{"formula": "ScTeO3F", "sg": "#52", "case": "chlorine at the oxygen position, 8e site (0.05, 0.16, 0.35)", "xc": "r2SCAN with HSE06 band edges", "unpaired electrons (charge +1)": 0.00, "unpaired electrons (charge 0)": 1, "unpaired electrons (charge -1)": 0.00}
{"formula": "K2NiF4-type ZrBa2O4", "case": "oxygen-site vacancy, 4e site (0, 0, 0.16)", "xc": "HSE06 hybrid DFT", "remark": "further charges may be stable", "transition level above valence band (+2/+1) [eV]": 2.97, "transition level below conduction band (+2/+1) [eV]": 1.63, "transition level above valence band (+1/0) [eV]": 4.10, "transition level below conduction band (+1/0) [eV]": 0.50}